Calculated properties

r2SCAN gives the (001) face of Y6CoCu5 (Immm) (slab thickness = 21.6 Å) a density of states within about 0.2 eV of the Fermi level of 0.737 states/eV per atom.

optB88-vdW predicts that an indium-for-palladium substitution (next to 4 Ag, 2 Nb and 6 Pd) in NbPd5Ag2 (I4/mmm) (1 out of 20) has a density of states within about 0.4 eV of the Fermi level of 0.501 states/eV per atom.

PBEsol gives a ruthenium-for-iridium substitution in Ti2IrSi2 (C2/m) (1 out of 6) a substitution energy of 0.45 eV.

r2SCAN predicts that the (001) face of ordered Si0.5Sn0.5 (Fmmm) (H-terminated 5.5 Å slab) has an electron affinity of 3.94 eV.

HSE06 gives the (110) face of B2 thorium monoselenide (slab thickness = 5.1 Å) (remark: doubtful: it includes the strain energy of another functional's geometry) a surface energy of 0.96 J/m2.

r2SCAN predicts that the (010) face of Mg8Ag2In (Imm2) (slab thickness = 7.1 Å) has a density of states within about 0.2 eV of the Fermi level of 0.321 states/eV per atom.

PBEsol predicts that the (11-20) face of KTbS2 (R-3m) (slab thickness = 4.0 Å) (remark: doubtful: the run may have ended in a false, metastable or unconverged electronic or spin state) has a surface energy of 0.61 J/m2.

r2SCAN gives a neutral manganese self-interstitial in Na2MnSiO4 (sodium manganese silicate) (Pc) (cell size N_atoms = 32) a largest shift of a host atom of 1.448 Å.

PBEsol predicts that the (11-20) face of Co4NiCu (P3m1) (slab thickness = 7.4 Å) has a work function of 4.51 eV.

PBEsol gives half-Heusler HfIrSb (F-43m) a calculated widest gap near the Fermi level of 1.021 eV and a calculated gap between filled and empty levels of 1.021 eV.

PBEsol gives Hf10Pd5Pt (Cmmm) (pair in the close arrangement) a density of states within about 0.4 eV of the Fermi level of 0.759 states/eV per atom and an interaction energy of the pair (negative for attraction) of 0.059 eV.

HSE06 predicts that a neutral copper antisite on the bismuth site in CuBiSF2 (Cmcm) (cell size N_atoms = 30) has a calculated widest gap near the Fermi level of 1.675 eV and a calculated gap between filled and empty levels of 1.055 eV.